crystal, space group, theory, remark, result
Mg4PtCu, I422, BLYP, without LO-TO splitting, ω_max(Γ) 277 cm⁻¹
MgPt2Al, I4/mmm, MACE-MPA-0 (machine-learned potential), -, atomic volume 15.1 Å³ per atom
MgYZr2C, No. 123, AM05, -, E_form -0.27 eV atom⁻¹
ordered YSc0.5In0.5N2, No. 160, DFT-PBEsol, -, min. optical phonon freq. at Γ (imag. as negative) 91.34 cm⁻¹